## monoclinic Rb<sub>3</sub>AgNi<sub>2</sub>F<sub>9</sub> [No. 12]
r2SCAN+U shifted to the HSE06 gap results
refractive index extrapolated to infinite wavelength: 1.75
ε<sub>∞</sub>: 3.06
589 nm refractive index: 2.04
birefringence in the long-wavelength limit: 0.219
birefringence value (Δn) at λ = 589 nm: 0.462
direct-transition absorption onset at α = 1 × 10⁴ cm⁻¹: 1.96 eV

## tetragonal BaIr<sub>2</sub>GeAs [No. 107]
r²SCAN results
G: 47.2 GPa
E: 120 GPa
Poisson's ratio: 0.27
ρ: 10.2 g/cm^3
K: 82.9 GPa
universal anisotropy factor A<sub>U</sub>: 1.1

## tetragonal zinc metaarsenite [No. 135]
r2SCAN+SOC results
valence-band spin-splitting energy: 0.00 meV
valence-band spin-splitting strength α<sub>v</sub>: 0.00 eV Å
conduction-band spin splitting: 0.00 meV
spin-splitting coefficient α<sub>CB</sub>: 0.00 eV Å

## La2Ga3Ge4 [Cmce]
r²SCAN results
absorptive part of the interband relative permittivity at 0.5 eV: 46
absorptive part of the interband relative permittivity at 0.75 eV: 58
absorptive part of the interband relative permittivity at 1 eV: 62
absorptive part of the interband relative permittivity at 1.25 eV: 55
absorptive part of the interband relative permittivity at 1.5 eV: 46
absorptive part of the interband relative permittivity at 2 eV: 33

## Fe3Al [R-3m]
r²SCAN results
EFG V<sub>zz</sub> (Fe): 5.60 ×10²¹ V/m²
iron electric field gradient (EFG) asymmetry parameter: 0.22
EFG V<sub>zz</sub> (Al): 1.06 ×10²¹ V/m²
aluminum electric field gradient (EFG) asymmetry parameter: 0.00
abs(C<sub>Q</sub>) for Al: 3.77 MHz
max. NQR freq. (Al): 1.13 MHz

## B2 LaTl
r²SCAN results
abs. cross section per particle volume (small sphere in water, 400–700 nm): 22 μm²/μm³
abs. cross section per particle volume (small sphere in water, 700–1350 nm): 4.3 μm²/μm³

## orthorhombic Y<sub>3</sub>Co<sub>3</sub>Ga<sub>8</sub> [No. 71]
r²SCAN results
avg. Bader vol. (Y): 15.4 Å^3
avg. Bader vol. (Co): 14.6 Å^3
avg. Bader vol. (Ga): 18.6 Å^3

## tetragonal Ba<sub>2</sub>Pd<sub>4</sub>InBi<sub>3</sub> [No. 115]
r2SCAN+rVV10 results
abs(C<sub>Q</sub>) for In: 62.6 MHz
max. NQR freq. (In): 10.4 MHz